Within r²SCAN+rVV10, BaLa2Ge2S8 (Cc) is found to have a B_0 of 42 GPa.

Within HSE06, K2MnV4O12 (P21/c) is found to have a highest Mn on-site moment magnitude within atom-centered spheres of 4.15 μB.

SmAuGe (P63mc) was studied in HSE06 (remark: 4f levels left out), where its calculated energy gap equals 0.00 eV.

Cs2DyErSe4 (P-3m1) was studied in r²SCAN+rVV10, where its m_e* (∥ ab) equals 0.45 m_0 and its m_e* along c equals 0.55 m_0.

Mg3Co2Si (Fd-3m) was studied in r2SCAN, where its Fermi-level DOS projected onto Co 3d orbitals (per eV per Co atom) equals 0.93 and its Fermi-level DOS projected onto Si 3p orbitals (per eV per Si atom) equals 0.21.

Within r2SCAN, Sc6As2PSe3 (C2/m) is found to have an elastic stiffness C46 of -7.9 GPa.

Within r²SCAN + spin-orbit coupling, K3Ac2BiS6 (C2/m) is found to have a VB spin splitting of 0.00 meV, a valence-band spin-splitting strength α_v of 0.00 eV Å, a conduction-band spin splitting of 0.00 meV and a conduction band spin splitting parameter α_c of 0.00 eV Å.

Within r2SCAN, BaPdAu (P-6m2) is found to have an elastic stiffness C11 of 101 GPa, an elastic stiffness C12 of 72.3 GPa, an elastic stiffness C13 of 33.0 GPa, an elastic stiffness C33 of 63.3 GPa and an elastic stiffness C44 of 19.8 GPa.